compound  system  functional  Bader charge of Al (ground state) [e]  Bader charge of Al (with the core hole, counting its charge) [e]
hydroxyl-terminated alpha-Al2O3(1-102) with 4.1 terminal and 4.1 bridging OH groups per square nanometer  surface Al atom (bonded to 5 O; 1.8 Å below the surface's top heavy atom; one of 5 alike)  r2SCAN on r2SCAN+rVV10 geometries  2.49  2.90